Simulation summary

non-crystalline In-Ga oxide of metal composition In:Ga = 2:1, O atom (bonded to 4 In at 2.11 to 2.43 Å), quenched sample no. 7, free of defects / HSE06 on r2SCAN geometries (remark: such values missed their lab check; a learned potential made the glass) / oxygen-17 quadrupolar coupling C_Q 2.92 MHz
O2 dissociation (O2* → 2 O*) on Ir(111) with 1.2 preadsorbed Cp ligands per nm², surface cell area 1.61 nm² / RPBE//rev-vdW-DF2 (remark: any barrier to entering the layer is left out) / transition-state energy relative to the gas-phase reactant -0.77 eV
β-silicon nitride, complex of a P-on-Si substitution and a Ti-on-Si substitution, charge -2, spin 1/2, about C1 symmetry, nucleus: Si with 4 N at 1.68 to 1.75 Å, 3.1 Å from the atom with the most spin, the higher in isotropic coupling's size of 2 such / hybrid DFT (HSE06) (remark: the isotropic part lacks core polarization) / smallest-magnitude principal value of the ²⁹Si hyperfine tensor -25.2 MHz / ²⁹Si hyperfine parameter A2 (principal values ordered by magnitude) -25.6 MHz / ²⁹Si principal hyperfine coupling constant of largest magnitude -29.8 MHz
amorphous HfO2 on an amorphous InGaZn4O7 substrate, Hf atom (bonded to 5 O at 1.96 to 2.32 Å and 1 N at 2.31 Å; bonded to the added N; 0.5 Å into the amorphous HfO2 from the interface) at an O vacancy with added N (charge +2; spin moment 1 μB; 0.6 Å into the amorphous HfO2 from the interface) in a stack / r2SCAN ΔSCF on HSE06 geometries (remark: atoms' shifts narrowly missed their lab check; one small model of the interface; the mean of any spin-split line; includes a wider rearrangement of the stack; the frozen core made Hf's shifts 21% too large in test molecules) / ΔBE (Hf 4f, same atom, with defect minus without) -0.11 eV
gas-phase reaction of CoCl2 with HI giving the oxidative-addition product CoHCl2I / PW6B95-D3(BJ) on a saddle from the learned potential OrbMol-v2 (remark: not checked against measurements; DFT didn't confirm this saddle) / transition-state electronic energy relative to the separated reactants (quartet path) 166.1 kJ/mol
Si3H8 adsorbed on a Ni/Si-terminated NiSi(111) slab already carrying 1.3 iPr-amd per nm², 1.54 nm² cell, iPr-amd: N,N'-diisopropylacetamidinate / RPBE//rev-vdW-DF2 (remark: the same calculation in rev-vdW-DF2 missed its lab check on clean surfaces; an adsorbed state may be short-lived; only a state on top of the layer, and a chemisorbed one may have been missed; it may split as it lands) / adsorption energy E_ads (negative = bound) 0.28 eV
non-crystalline In-Ga oxide of metal composition In:Ga = 1:1, O atom (bonded to 3 In and 1 Ga; 3.30 Å from the defect) at interstitial H (charge +1; as a hydroxyl; nearest metals In at 2.6 Å, In at 2.6 Å, In at 3.0 Å, In at 3.4 Å and In at 3.4 Å) / HSE06 on r2SCAN geometries (remark: such values missed their lab check; a learned potential made the glass) / oxygen-17 quadrupolar coupling C_Q -1.54 MHz
non-crystalline In-Zn oxide of metal composition In:Zn = 5:1, O atom (bonded to 4 In at 2.10 to 2.33 Å), quenched sample no. 4, free of defects / HSE06 on r2SCAN geometries (remark: such values missed their lab check; a learned potential made the glass) / oxygen-17 quadrupolar coupling C_Q 1.79 MHz